formula  symmetry  system  theory  remark  density of states within about 0.2 eV of the Fermi level [states/eV per atom]
alpha-Bi2Pd  C2/m  (001) surface, 11.2 Å film  DFT (PBEsol)  doubtful  0.501
hexagonal ordered Ta₀.₅Nb₀.₅C (112̄0)  P6̄m2  thickness t = 7.6 Å  RPBE  -  0.369